Calculated properties

Calculations on CGe3Si8 (space group P3m1) with PET-OMAD-S (machine-learned potential) (remark: without LO-TO splitting) yield a top optical phonon of 732 cm-1.